First-principles data

DFT (PBEsol) gives Cd2Hg2SeSTe2 (Pmm2) (2 + 2 superlattice) a mean bond length at the Se site for 4-fold coordination of 2.675 Å.